r2SCAN ΔSCF on r2SCAN+rVV10 geometries run on adsorbate-free Co(0001), surface Co atom (bonded to H and 9 Co, and to C of the adsorbate; 0.1 Å above the adsorbate-free surface's top heavy atom) beside intact adsorbed AlMe2Cl, at a coverage of 1.19/nm² (remark: its lab check passed, but had no case like this; partly dissociated, with a bond stretched by over 18%; its calibration, in a metal, may not carry over; at best metastable, as a reacted form is lower; about the mean of a spin-split line) finished: core-level Co 2p3/2 binding energy (from the Fermi level, calibrated to one measured line) = 778.34 eV